DFT results

## InSb (F-43m) with N on 1.56% of the Sb sites (2.3×10²⁰ cm⁻³), periodic array of neutral dopants, at the undoped r2SCAN+rVV10 lattice, no spin-orbit coupling
TASK on r2SCAN geometries results
remark: not checked against measurements
number of free carriers per dopant in the host's bands: 0.00

## AlN (P63mc) with Ge on 1.39% of the Al sites (6.7×10²⁰ cm⁻³), periodic array of neutral dopants, at the undoped r2SCAN lattice, no spin-orbit coupling
LAK on r2SCAN geometries results
remark: not checked against measurements; one dopant per cell can't show mixed charge states
number of free carriers per dopant in the host's bands: 0.00

## GaN (space group P63mc) doped with 1.2×10²¹ cm⁻³ P (2.78% of the N sublattice), periodic charge-neutral doping, pristine r2SCAN lattice constants, SOC not included
TASK on r2SCAN geometries results
remark: not checked against measurements
number of free carriers per dopant in the host's bands: 0.00

## rutile GeO2 (P42/mnm) doped with W on 2.08% of the Ge sites (7.5×10²⁰ cm⁻³), neutral dopants repeated periodically, r2SCAN lattice constants of the undoped host, site symmetry mmm (D2h), SOC neglected
LAK on r2SCAN geometries results
remark: not checked against measurements; another form is close in energy, and other methods may prefer it; one dopant per cell can't show mixed charge states
number of free carriers per dopant in the host's bands: 0.00

## InGaZnO4 (R3m) with Re on 11.1% of the Ga sites (1.4×10²¹ cm⁻³), crystal with Ga and Zn in separate layers, periodic array of neutral dopants, at the undoped r2SCAN lattice, site symmetry m, no spin-orbit coupling
LAK on r2SCAN geometries results
remark: not checked against measurements; another form is close in energy, and other methods may prefer it; one dopant per cell can't show mixed charge states
number of free carriers per dopant in the host's bands: 0.00

## AlN (P63mc) with Pb on 2.78% of the Al sites (1.3×10²¹ cm⁻³), periodic array of neutral dopants, at the undoped r2SCAN lattice, no spin-orbit coupling
r2SCAN results
remark: not checked against measurements; one dopant per cell can't show mixed charge states
number of free carriers per dopant in the host's bands: 0.00

## AlN (space group P63mc) doped with 1.3×10²¹ cm⁻³ Ga (2.78% of the Al sublattice), periodic charge-neutral doping, pristine r2SCAN lattice constants, SOC not included
r2SCAN results
remark: not checked against measurements
number of free carriers per dopant in the host's bands: 0.00

## P-substituted InAs (F-43m, 3.12% P occupancy on the As site, 5.6×10²⁰ cm⁻³), ordered neutral dopants, r2SCAN+rVV10 lattice parameters of the pristine host, spin-orbit coupling neglected
HSE06 on r2SCAN geometries results
remark: not checked against measurements
number of free carriers per dopant in the host's bands: 0.00
calculated band gap of the undoped host: 0.381 eV
calculated gap between the doped cell's filled and empty bands (at the sampled k-points): 0.390 eV

## N-substituted InP (F-43m, 1.56% N occupancy on the P site, 3.1×10²⁰ cm⁻³), ordered neutral dopants, r2SCAN+rVV10 lattice parameters of the pristine host, spin-orbit coupling neglected
TASK on r2SCAN geometries results
remark: not checked against measurements
number of free carriers per dopant in the host's bands: 0.00

## 4H-SiC (space group P6₃mc) with 0.781% of the C atoms replaced by Te (3.8×10²⁰ cm⁻³), neutral periodic dopants at a hexagonal site (4 Si neighbours), undoped r2SCAN lattice, m site symmetry, no spin-orbit
LAK on r2SCAN geometries results
remark: not checked against measurements; another form is close in energy, and other methods may prefer it; one dopant per cell can't show mixed charge states
number of free carriers per dopant in the host's bands: 0.00

## Zn2SnO4 (P4122) with Hf replacing 25% of the Sn atoms, i.e. 3.1×10²¹ Hf atoms per cm³, periodic charge-neutral doping, pristine r2SCAN lattice constants, SOC not included
LAK on r2SCAN geometries results
remark: not checked against measurements
number of free carriers per dopant in the host's bands: 0.00